Calculated properties

HfZrTi6Si8 (Cmmm) was studied in PBEsol (remark: doubtful: the cell and its end members may not have kept one structure), where its energy relative to the composition-weighted average of HfTi3Si4 and ZrTi3Si4 in their Pmmm forms equals 0.051 meV atom⁻¹.